{"compound": "cubic perovskite GeTiO₃", "method": "GW (G0W0@PBE)", "remark": "doubtful: the step to a band edge, which was taken from another method's bands, may not hold here", "calculated smallest direct gap [eV]": 3.233}
{"compound": "TaNb3N4", "space_group": "Pmm2", "system": "+3% uniaxial strain along [010]", "method": "SCAN", "calculated smallest direct gap [eV]": 0.577}
{"compound": "Ca3NF3", "space_group": "Pm-3m", "method": "HSE06@PBE", "calculated smallest direct gap [eV]": 3.441}
{"compound": "ordered Si₂.₅Ge₀.₅N₄", "space_group": "Cc", "system": "+1% biaxial strain in the (001) plane", "method": "HSE06@PBE", "calculated smallest direct gap [eV]": 5.658}